Computed values

According to HSE06, Pt on Si's site with added H near the interface of SiO2 on Si0.75Ge0.25(001) strained to Si (3.4 Å from interface 1 on the Si0.75Ge0.25 side) (remark: one site in one model; shallow levels aren't counted) has a preferred charge state in the p-type limit (Fermi level at the Si0.75Ge0.25 VBM) of 0.00 e and a stable charge state at the CBM of Si0.75Ge0.25 of -1 e.